DFT results

LAK on r2SCAN geometries run on amorphous InGaZnO4 quenched at 270 K/ps, O atom (bonded to 2 In, 1 Ga and 1 Zn; 2.46 Å from the defect) at an O vacancy (charge +2; the missing O was bonded to 2 In and 2 Zn; nearest metals In at 2.4 Å, Zn at 2.4 Å, In at 2.4 Å, Zn at 2.5 Å and Zn at 3.2 Å) (remark: such values missed their lab check; a learned potential made the glass; the sign means little, as η is near 1) finished: ¹⁷O quadrupole coupling constant (C_Q) = -1.38 MHz